Simulation summary

compound	symmetry	case	functional	RPBE ΔE_ads(*H) [eV]	RPBE ΔE_ads(*S) [eV]	hydrogen adsorption energy minus sulfur adsorption energy calculated with the RPBE functional [eV]
ZrMoSe(001) slab	P4/nmm, #129	slab: large	RPBE	0.88	1.75	-0.87